Computed values

| crystal | space group | case | theory | remark | result |
|---|---|---|---|---|---|
| B20 cobalt monosilicide | - | (001) biaxial strain, ε = +1% | GFN1-xTB (tight binding) | - | lowest zone-centre optic mode frequency (negative when imaginary) 160.1 cm⁻¹ |
| Ca2In2O5 | Ima2 | +0.5% biaxial strain in the (001) plane | DFT (r2SCAN) | doubtful | hole eff. mass (directional harmonic avg.) 0.912 m_e |
| AgSrN | P42/mmc, tetragonal | - | PET-MAD-S 1.6 (machine-learned potential) | - | C44 28.32 GPa; Poisson's ratio (Voigt–Reuss–Hill average) 0.280; longitudinal wave velocity of the polycrystalline aggregate 4.609 km/s; transverse wave speed cT in a polycrystalline solid 2.549 km/s; Debye temperature derived from elastic moduli 312.9 K |
| TaNbV2O10 | Pm, monoclinic | - | PW91 | - | volume 13.3 Å^3/atom |
| In4P3Sb | Amm2, orthorhombic | - | GFN1-xTB (tight binding) | - | volume 28.2 Å^3/atom |
| cubic calcium hafnate | - | - | revPBE | - | volume 14.0 Å^3/atom |
| In2GeHfO7 | Cm, monoclinic | (001) biaxial strain, ε = +3% | DFT (PBEsol) | - | longest Ge–X distance (X = first-shell neighbor) 1.803 angstrom; out-of-plane strain ε⊥ for the (001) orientation -3.083 % |
| lanthanum tantalate (LaTaO4) | Cmc21, orthorhombic | (001) biaxial strain, ε = +0.5% | DFT (PBE) | - | average electron effective mass 1.16 m_e |